When the reaction Ir(Me-amd)(CO)2* → Ir(CO)2* + Me-amd* on Ir(111) precovered with 7.4 O per nm² (1.61 nm² cell, Me-amd: N,N'-dimethylacetamidinate) is calculated with rev-vdW-DF2 (remark: this method missed its lab check on clean surfaces' barriers; DFT didn't follow the whole path; it binds differently on the clean surface), the TS energy shift, covered minus clean surface, gas-referenced is 1.77 eV. We ran rev-vdW-DF2 on SiH₃CH₃* dissociation to CH₃* and SiH₃* on the Si-terminated TaSi₂(101̄2) surface at a precoverage of 6.5 I nm⁻² (lateral cell area: 1.53 nm²) (remark: this method missed its lab check on clean surfaces' barriers; the barrier may be far too high, as the path may not begin at the reactant's lowest pose; the surface itself rearranges; the search may have missed a lower arrangement of the layer; only an estimate, as no saddle converged; the clean surface's value is doubtful) and found that its TS energy shift, covered minus clean surface, gas-referenced is 1.27 eV. We ran optB88-vdW//rev-vdW-DF2 on the 2,3-dimethylbutadiene (dmbd) ligand-loss step Ru(dmbd)(CO)₃* → Ru(CO)₃* + dmbd* on Ru(0001) precovered with 7.5 CO per nm² (1.59 nm² cell, dmbd: 2,3-dimethylbutadiene) (remark: the same calculation in rev-vdW-DF2 missed its lab check on clean surfaces' barriers; the clean surface's value is doubtful; DFT didn't follow the whole path; an earlier saddle may be higher) and found that its TS energy shift, covered minus clean surface, gas-referenced is 1.67 eV. When the reaction Al(CH3CH(CH2)CH3)3* → Al(CH3CH(CH2)CH3)2* + CH3CH(CH2)CH3* on Al-terminated RuAl(100) precovered with 1.9 tmm per nm² (1.61 nm² cell, tmm: trimethylenemethane) is calculated with r2SCAN+rVV10//rev-vdW-DF2 (remark: the same calculation in rev-vdW-DF2 missed its lab check on clean surfaces' barriers; the clean surface was searched harder than the layer; it binds differently on the clean surface), the TS energy shift, covered minus clean surface, gas-referenced is 0.80 eV. When H loss from SiH₄* to give SiH₃* and H* on the Si-terminated (110) facet of Mo₃Si already carrying 17.7 Si adatoms per nm² (lateral cell area: 1.35 nm²) is calculated with rev-vdW-DF2 (remark: this method missed its lab check on clean surfaces' barriers; the saddle has no imaginary mode on a rigid slab; the search may have missed a lower arrangement of the layer; it binds differently on the clean surface), the TS energy shift, covered minus clean surface, gas-referenced is 1.58 eV. We ran r2SCAN+rVV10//rev-vdW-DF2 on the SiH₃CH₃* → SiH₂CH₃* + H* step on Si-terminated t-MoSi₂(112) at a C₆H₆ precoverage of 1.8 nm⁻² (lateral cell area: 1.65 nm²) (remark: the same calculation in rev-vdW-DF2 missed its lab check on clean surfaces' barriers; the clean surface's cell may differ in width) and found that its TS energy shift, covered minus clean surface, gas-referenced is 0.12 eV. We ran optB88-vdW//rev-vdW-DF2 on the reaction Ti(N(CH3)2)3(Cp)* → Ti(N(CH3)2)3* + (Cp)* on Si-terminated C54-TiSi2(111) precovered with 17.6 Ti per nm² (lateral cell area: 1.82 nm²) (remark: the same calculation in rev-vdW-DF2 missed its lab check on clean surfaces' barriers; the program warned about an electronic state; it binds differently on the clean surface) and found that its TS energy shift, covered minus clean surface, gas-referenced is -3.33 eV. When the reaction Ni(EtCp)2* → Ni(EtCp)* + (EtCp)* on Ni/Si-terminated NiSi(111) precovered with 3.9 I per nm² (lateral cell area: 1.54 nm²) is calculated with RPBE//rev-vdW-DF2 (remark: the barrier may be too high, as the path starts above the reactants' lowest state; the clean surface's value is doubtful), the TS energy shift, covered minus clean surface, gas-referenced is 1.50 eV.